Calculated properties

Task: estimate the DFT (r2SCAN) result for Ta grain boundary diffusion along the Σ9 (221)[1-10] symmetric tilt boundary in fcc Cu (remark: this method missed its lab check).
Answer: substitutional tantalum energy relative to the most stable tantalum state there 0.00 eV, energy of the Ta_Cu–V_Cu pair relative to the most stable Ta state there 0.13 eV and energy of interstitial or interstitialcy Ta above the most favourable Ta configuration there 0.85 eV

Q: What does DFT (r2SCAN) give for Ta diffusion in bulk hcp Ru (remark: this method missed its lab check)?
A: The substitutional tantalum energy relative to the most stable tantalum state there is 0.00 eV and the energy of the Ta_Ru–V_Ru pair relative to the most stable Ta state there is 2.72 eV.